in-layer Pt interstitial defect in free-standing ML 2H-MoTe2 / DFT-HSE06 (remark: such sites, shapes and spins missed their lab check) / Bader charge of Pt for the defect in charge state 0 -0.71 e / shortest Pt–Te interatomic distance at charge -1 2.58 angstrom / Bader charge of Pt for the defect in charge state -1 -0.70 e / shortest Pt–Te interatomic distance at charge -2 2.58 angstrom / Bader charge of Pt for the defect in charge state -2 -0.69 e